La,Cl-codoped t-ZrO2 (P42/nmc) with 6.25% La on the cation sublattice and 3.12% Cl on the anion sublattice, fully relaxed, single Zr30La2O62Cl2 SQS / r2SCAN (remark: not checked against measurements; the tetragonal cell is distorted, and is tetragonal only on average) / calculated band gap (counting any defect levels) 4.2 eV